Computed values

## Mo [Im-3m], W-H pair (W on Mo's site and interstitial H), 108-site supercell, 5.30 Å apart, sharing no host neighbours, H beside 4 Mo
PBEsol on rescaled r2SCAN geometries results
remark: not checked against measurements
binding energy (positive for attraction): 0.001 eV